| Crystal | Symmetry | System | Method | Remark | Result | measured |
|---|---|---|---|---|---|---|
| NiW | P4/mmm | (110) surface, 7.5 Å film | PBE | doubtful: it includes the strain energy of another functional's geometry | specific surface energy 2.73 J m-2 | - |
| AuInSn | C2/m | - | r2SCAN | - | cell volume per atom 23.9 Å3/atom | - |
| TiV4Si3 | I4/mcm | (101) surface, 8.5 Å film | LDA | doubtful: it includes the strain energy of another functional's geometry | specific surface energy 2.42 J m-2 | - |
| ScInN2 | P3m1 | (11-20) surface, 8.9 Å film | MACE-MPA-0+D3(BJ) (machine-learned potential) | - | specific surface energy 1.68 J m-2 | - |
| CdZn2O3 | P21 | - | r2SCAN | - | length of lattice vector a 3.326 Å; b-axis lattice constant 5.339 Å; lattice parameter c 9.027 Å | - |
| orthorhombic lead difluoride | - | (010)-oriented surface, 3.9 Å thick | PBE0@PBE | - | calculated band gap 6.65 eV | bulk PbF2 (phase not stated): band gap 5.8 eV (300 K) |
| TiSiC2 | R3m | neutral interstitial C, 28 atoms per supercell, pure elements as reference | LDA | doubtful: it includes the strain energy of another functional's geometry | E_f 1.46 eV | - |
| W2MoGe2Si4 | Fmm2 | vanadium-for-W substitution (next to 2 Ge and 8 Si), sublattice concentration 1/6 | PBEsol | - | ΔE_sub -0.33 eV | - |